Simulation summary

formula & symmetry & system & theory & result \\
\hline
LiMgSbO4 & Imma & - & hybrid DFT (HSE06) & calculated band gap 4.44 eV \\
wurtzite ammonium fluoride & - & - & r2SCAN+rVV10 & electrons per atom (filled shells, N 2p) 4.3; band centre from the valence band top (filled shells, N 2p) -4.81 eV; electrons per atom (filled shells, H 1s) 0.4; band centre from the valence band top (filled shells, H 1s) -5.10 eV; electrons per atom (filled shells, F 2p) 5.7; band centre from the valence band top (filled shells, F 2p) -0.41 eV \\
SmPd2Ga & Pnma & - & DFT (r2SCAN) & mean Bader charge (Sm) 1.59 e; mean Bader charge (Pd) -0.86 e; mean Bader charge (Ga) 0.13 e \\
Sr2SnBiN & P4/mmm & 119Sn Mössbauer spectrum & r2SCAN+rVV10 & isomer shift against CaSnO3 or SnO2 (Sn) 2.53 mm/s; quadrupole splitting (Sn) 0.39 mm/s; field gradient Vzz (Sn) -4.68 ×10²¹ V/m²; field gradient's asymmetry (Sn) 0.00 \\
Fe4O2(O3)(AsO4)3(O2)2 & Cmm2 & - & r2SCAN+U & electrons per atom (filled shells, Fe 3d) 5.7; band centre from the valence band top (filled shells, Fe 3d) -5.38 eV; electrons per atom (filled shells, As 4s) 0.5; band centre from the valence band top (filled shells, As 4s) -8.96 eV; electrons per atom (filled shells, As 4p) 1.1; band centre from the valence band top (filled shells, As 4p) -4.86 eV \\
Mn7GaN2 & P4/mmm & - & DFT (r2SCAN) & electrons per atom (filled shells, N 2p) 4.4; band centre from the Fermi level (filled shells, N 2p) -6.56 eV \\
SrEuAg2S2F2 & P4mm & - & DFT (r2SCAN) & electrons per atom (filled shells, Ag 4d) 9.8; band centre from the Fermi level (filled shells, Ag 4d) -5.48 eV; electrons per atom (filled shells, Eu 5d) 0.9; band centre from the Fermi level (filled shells, Eu 5d) -5.68 eV; electrons per atom (filled shells, Eu 4f) 6.9; band centre from the Fermi level (filled shells, Eu 4f) -0.17 eV \\
SrLaPdPt & Amm2 & - & DFT (r2SCAN) & bulk modulus 57 GPa \\
Sr2Cu3Sn5 & Ibam & - & DFT (r2SCAN) & nearest neighbours (Cu–Sn) 2.57 Å; nearest neighbours (Sr–Sn) 3.31 Å \\
WMn4Ir & F-43m & - & DFT (r2SCAN) & nearest neighbours (Mn–Mn) 2.36 Å; nearest neighbours (Mn–Ir) 2.78 Å; nearest neighbours (W–Mn) 2.79 Å \\
Rb2TcClF5 & I4mm & - & DFT (r2SCAN) & field gradient Vzz (Rb) -2.75 ×10²¹ V/m²; field gradient's asymmetry (Rb) 0.50; quadrupole coupling size (Rb) 8.88 MHz; highest NQR line (Rb) 4.63 MHz; field gradient Vzz (Tc) 2.34 ×10²¹ V/m²; field gradient's asymmetry (Tc) 0.00 \\
Pd5In2Sb & I4/mmm & - & DFT (r2SCAN) & states at the Fermi level per eV per atom of its element (Pd 4d) 0.31; states at the Fermi level per eV per atom of its element (In 5s) 0.092; states at the Fermi level per eV per atom of its element (In 5p) 0.29; states at the Fermi level per eV per atom of its element (Sb 5s) 0.14; states at the Fermi level per eV per atom of its element (Sb 5p) 0.57 \\